With r2SCAN, we obtain for the (001) surface of LiFeCo2 (P4/mmm) a surface energy γ of 1.26 J/m². With r2SCAN, we obtain for the (201) surface of ZrTi3CrMn3Fe4 (Cm) a surface energy γ of 2.42 J/m². Calculations on the Co2Pt3(0001) surface (P-3m1, No. 164) with r2SCAN yield a surface energy γ of 0.96 J/m². With r2SCAN, we obtain for the TaNb7Mn16Sn8(010) surface (Pmm2, No. 25) a surface energy γ of 1.41 J/m². Calculations on the La5Rh3Se2(0001) surface (R-3m, No. 166) with r2SCAN yield a surface energy γ of 0.82 J/m². With r2SCAN, we obtain for the V3CoNi2Si3(210) surface (P21/c, No. 14) a surface energy γ of 2.67 J/m². With r2SCAN, we obtain for the (011) surface of Zr3Co3GaSi2 (Pnma) a surface energy γ of 2.16 J/m². With r2SCAN+rVV10, we obtain for the (010) surface of K2SrCdSb2 (Pmc21) a surface energy γ of 0.34 J/m².